DFT results

Calculations on GeSb2SeTe3 (#160) with DFT-PBE (remark: doubtful: the gap is so narrow that the bands may be inverted) yield an average electron effective mass of 0.12 m₀.
With DFT-PBEsol, we obtain for the (110) surface plane of Ru2FePb (#225) (d_slab = 6.6 Å) a density of states within about 0.2 eV of the Fermi energy of 1.198 states/eV per atom, a near-EF spin polarization of 6.36 % and a highest spin magnetic moment among all atomic sites of 3.013 μB.
With DFT-PBEsol, we obtain for Pt2Pb7Sn (#8) an a-axis lattice constant of 9.408 Å, a unit-cell edge length b of 9.391 Å, a c-axis lattice parameter of 5.977 Å and an interaxial angle β in the conventional cell of 90.95 deg.
Calculations on the (110) surface plane of zinc-blende ZnO (d_slab = 9.7 Å) with DFT-PBEsol yield a conduction band minimum below the vacuum level of 4.9 eV. Experiment gives ZnO (phase not stated) an electron affinity of 4.1 eV (from conduction band level).
With DFT-PBEsol, we obtain for the (010) surface plane of HfSnO4 (#14) (d_slab = 4.8 Å) a computed bandgap energy of 2.4 eV.
Calculations on the (11-20) surface of InGaNSb (P3m1) (5.8 Å film) with PBE+D4 yield an E_surf of 0.6 J/m².
Calculations on RbKTiCl6 (#216) with PET-MAD-S 1.6 (machine-learned potential) (remark: doubtful: the cell and its end members may not have kept one structure) yield an energy relative to the composition-weighted average of K2TiCl6 and Rb2TiCl6 in their Fm-3m forms of 1.141 meV atom⁻¹.
With DFT-r2SCAN, we obtain for the (100) surface plane of TiTaAl4 (#10) (d_slab = 18.1 Å) an electron work function of 4.2 eV.
With DFT-PBE, we obtain for a sheet of Sb4SeTe5 an a-axis lattice constant of 4.268 Å, a unit-cell edge length b of 7.386 Å and a thickness excluding van der Waals radii of 7.410 Å.
Calculations on the (10-10) surface plane of PbCdSSe (#186) (d_slab = 3.6 Å) with HSE06@PBE yield a conduction band minimum below the vacuum level of 3.5 eV.
With DFT-r2SCAN, we obtain for CrFeO3 (#148) a highest spin magnetic moment among all atomic sites of 3.767 μB.
Calculations on the (110) surface plane of NbNiSi (#216) (d_slab = 9.8 Å) with DFT (LDA) yield an E_surf of 2.1 J/m².
Calculations on the (001) surface plane of HfO2 (#61) (d_slab = 15.2 Å) with DFT-r2SCAN yield an E_surf of 1.9 J/m².
Calculations on CoIr (#123) with DFT-PBEsol yield a longitudinal acoustic velocity (polycrystalline average) of 5.775 km/s, a speed of sound (shear waves, polycrystal) of 3.317 km/s and a Debye temperature from elastic constants of 477.1 K.
With DFT-r2SCAN, we obtain for the neutral S vacancy (V_S) (site 1 of 4) in Hf3ZrS8 (#164) (supercell size: 36 atoms, reference: pure elements) (remark: doubtful: it includes the strain energy of another functional's geometry) an E_f of 4.3 eV.
With DFT-PBEsol, we obtain for C substituting for N (6-fold site) in LaTaN2O (Fmmm) (1 in 12) a ΔE_sub of 3.7 eV.